## an O vacancy near the interface of orthorhombic HfO2(100) on amorphous Al2O3, 0.1 Å into the orthorhombic HfO2 from interface 2, at a site bonded to 1 Al + 2 Hf
HSE06 results
remark: one site in one model; a metastable level; this method missed its lab check
ε(+1/0) − E_VBM, a-Al2O3: 3.40 eV
EC − Et (+1/0, a-Al2O3): 2.04 eV
ε(0/-1) above the valence band of orthorhombic-phase HfO2: 5.54 eV
(0/-1) thermodynamic charge transition level referenced to the conduction-band minimum of orthorhombic HfO2, positive downward: 0.49 eV
ε(0/-1) − E_VBM, a-Al2O3: 5.04 eV
EC − Et (0/-1, a-Al2O3): 0.40 eV

## O interstitial near where Al2O3 meets the (0001) face of Al0.25Ga0.75N, 5.9 Å into the Al0.25Ga0.75N from interface 1, the Ga face, (0001), of Al0.25Ga0.75N against Al2O3, bonded to 1 Al + 3 Ga at charge +2, bonded to 1 Al + 2 Ga at charge -2
HSE06 results
remark: one site in one model; a metastable level; includes a wider rearrangement of the stack; the defect moves or rebonds away from this site; this method missed its lab check
ε(+1/0) − E_VBM, a-Al2O3: 1.79 eV
EC − Et (+1/0, a-Al2O3): 3.65 eV

## interstitial-type O defect near the boundary of non-crystalline Al2O3 on non-crystalline SiO2, 0.3 Å into the amorphous SiO2 from interface 2, bonded to 1 Al + 1 O + 1 Si at charge 0, bonded to 3 Al at charge -2
TASK results
remark: one site in one model; a metastable level in HSE06; its depth differs with its charge; the same calculation in HSE06 missed its lab check
ε(0/-1) − E_VBM, a-Al2O3: 1.12 eV
ε(-1/-2) − E_VBM, a-Al2O3: 0.84 eV